Calculated properties

r2SCAN on r2SCAN+rVV10 geometries predicts that a Xe atom (no bond to the surface) of reacted XeF2 (split into Xe (with no bond to the surface) and 2 × F (on Si)) on bare Si$_{0.5}$Ge$_{0.5}$(100) slab with surface dimers buckled in a p(2 × 2) pattern (coverage 0.82 per nm²) (remark: one random arrangement of the alloy; other products may be lower) has a Bader effective charge of xenon in the ground state of 0.01 e, a QTAIM charge of Xe in the presence of the core hole, including the hole's charge of 0.92 e and an increase in the adsorbate's Bader electron population with the core hole (an overestimate of the charge transfer) of 0.09.

HSE predicts that the hydrogen–carbon complex ($\mathrm{H_{i}}$–$\mathrm{C_{O}}$) in ferroelectric orthorhombic HfO$_2$ (charge 0, spin 1/2, on the O site with 3 Hf at a mean 2.10 Å, about C1 symmetry, nucleus: Hf with 6 O at 2.07 to 2.22 Å, 1 C at 2.14 Å and 1 H at 2.55 Å, 2.14 Å from the atom with the most spin) (remark: this charge is never the stable one; the electron may be partly the host's own) has a net unpaired spin inside the atomic Voronoi polyhedron of 0.004 electrons, a spin-up minus spin-down s occupation in the atom's PAW sphere of -0.001 electrons and a d-orbital spin population in the atom's PAW sphere of -0.001 electrons.

HSE gives interstitial nickel ($\mathrm{Ni_{i}}$) in corundum (Al$_2$O$_3$) (charge +3, spin 1/2, about Ci symmetry, nucleus: Al with 6 O at 1.82 to 2.06 Å, 3.72 Å from the atom with the most spin, mean of 2 alike) (remark: the isotropic part lacks core polarization) a ²⁷Al principal hyperfine constant A$_{ii}$ (smallest in magnitude) of 1.65 MHz, an intermediate-magnitude principal value of the ²⁷Al hyperfine tensor of 1.79 MHz and an aluminum-27 A-tensor principal value with the largest magnitude of 4.50 MHz.

LAK on r2SCAN geometries predicts that a Zn atom (bonded to 4 O; 2.98 Å from the defect) at an O vacancy with one H 3.6 Å away (charge -1; as H on metal; the missing O was bonded to 2 In and 1 Zn; the metals nearest to the vacant site are In at 1.6 Å, In at 2.1 Å, In at 2.2 Å, Zn at 2.6 Å and Zn at 3.1 Å) in a-InGaZnO (In:Ga:Zn = 3:1:1) (remark: such values missed their lab check; a learned potential made the glass; it may ionize in a larger cell; metals trap two of the electrons, and in HSE06 such forms are almost never as stable as charge +1) has a ⁶⁷Zn quadrupole coupling C_Q (eQV_zz/h) of 21.4 MHz.

PBEsol ΔSCF on r2SCAN+rVV10 geometries predicts that a surface Ir atom (bonded to 9 Ir, and to N of the adsorbate; 0.2 Å above the adsorbate-free surface's top heavy atom; one of 2 alike) beside intact adsorbed HfCp(NMe2)3 on bare Ir(111) surface (coverage 0.98 per nm²) (remark: its lab check passed, but had no case like this; partly dissociated, with a bond stretched by over 18%) has a BE(Ir 4f7/2) relative to the Fermi edge with single-line experimental calibration of 60.67 eV and an Ir 4f7/2 CLS relative to the substrate component of -0.14 eV.

HSE predicts that the fluorine–silver complex (FO–AgZn) in B4 ZnO (charge +1, spin 1/2, about Cs symmetry, nucleus: Zn with 4 O at 1.96 to 1.99 Å, 3.25 Å from the atom with the most spin, mean of 2 alike) (remark: the isotropic part lacks core polarization) has a ⁶⁷Zn isotropic hyperfine interaction A$_{iso}$ of -5.11 MHz and a ⁶⁷Zn anisotropic hyperfine constant b (A∥ = a + 2b) of -0.41 MHz.

r²SCAN predicts that W on the Co site at the Σ11 (113)[1-10] symmetric tilt grain boundary in fluorite CoSi$_2$ (one solute atom per 0.94 nm²) (remark: not checked against measurements) has a segregation energy from its most stable form, off the lattice sites beside an empty Co site, in bulk CoSi2 (negative if bound) (most stable site) of -1.88 eV.

B2GP-PLYP-D3(BJ)//ωB97X-D3(BJ) predicts that the gas-phase dissociative ionization e⁻ + YCl3(NMe3) → YCl2(NMe3) + Cl⁺ + 2 e⁻ (remark: not checked against measurements) has a thermodynamic energy threshold E$_{thr}$ at 0 K of 18.68 eV.

RPBE//r2SCAN+rVV10 gives the etch step (*Ge)2(*GeH)GeCl + HCl(g) → (*Ge)2GeCl2 + *GeH2 (HCl breaking the Ge-Ge dimer bond) on Ge(100)-(2×1), with one H on each dimer atom (1.28 nm² cell) (remark: r2SCAN+rVV10 missed its lab check on barriers) an activation barrier relative to the adsorbed reactants of 1.68 eV, a relative TS energy (separated reactants = 0) of 1.68 eV and a reverse activation energy of 1.09 eV.

PBE0-D3(BJ)//ωB97X-D3(BJ) predicts that the gas-phase dissociative ionization e⁻ + Co(NH2)(cod) → Co(cod) + NH2⁺ + 2 e⁻ (cod: 1,5-cyclooctadiene) (remark: not checked against measurements) has a thermodynamic energy threshold E$_{thr}$ at 0 K of 14.30 eV.

BEEF-vdW on rev-vdW-DF2 geometries predicts that an ordered monolayer of the thiol C8H18S (R-SH → RS* + ½ H2, R = octyl) on clean aluminum (111) surface (3.63 molecules per nm², 1 per cell) (remark: not checked against measurements; a thicker slab binds a little more weakly) has a grafting energy per molecule from the vapour onto the ungrafted surface (favourable when negative) of -1.60 eV.

r²SCAN predicts that an extra Pb atom in amorphous Si3N4 (charge +1, Fermi level at mid-gap, mean over cells' lowest sites) (remark: not checked against measurements; a learned potential made the glass; the guest binds to a flaw of the glass in some cells; charge or spin leaves the guest in some cells) has an insertion energy relative to an isolated Pb atom of -0.23 eV.